DFT results

Crystal  Symmetry  Case  Theory  Remark  γ_surf [J m⁻²]
NiSi2  Fm-3m  (110) surface, 11.5 Å film  DFT-PBEsol  -  1.3
L12 PtNi3  Pm-3m  (111) slab, 4.2 Å film  SevenNet-l3i5 (machine-learned potential)  -  1.6
PdNi2  P-3m1  (11-20) slab, 6.6 Å film  DFT (r2SCAN)  doubtful: it includes the strain energy of another functional's geometry  2.0
β-InGaO3  -  (100) slab, 19.1 Å film  PET-OMat-S (machine-learned potential)  -  0.4